Calculated properties

crystal; system; theory; remark; electric quadrupole coupling constant C_Q of the O-17 nucleus [MHz]; η (EFG)
a-InGaZnO4 (low density, 5.24 g/cc); O atom (bonded to 1 In, 1 Ga and 1 Zn at 1.82 to 2.07 Å), melt-quench model no. 4, without defects; r2SCAN meta-GGA; "such values missed their lab check; a learned potential made the glass"; 5.49; 0.35
amorphous In-Ga-Zn-O (In:Ga:Zn = 2:3:1); "O atom (bonded to 1 In, 1 Ga and 1 Zn; to 1 In, 2 Ga and 1 Zn without the defect; 3.50 Å from the defect) at interstitial H (charge -1; as a hydroxyl; nearest metals Ga at 2.5 Å, Ga at 2.6 Å, Ga at 2.6 Å, In at 2.9 Å and In at 2.9 Å)"; r2SCAN meta-GGA; "such values missed their lab check; a learned potential made the glass; it may ionize in a larger cell; metals trap two of the electrons, and in HSE06 such forms are almost never as stable as charge +1"; 2.72; 0.51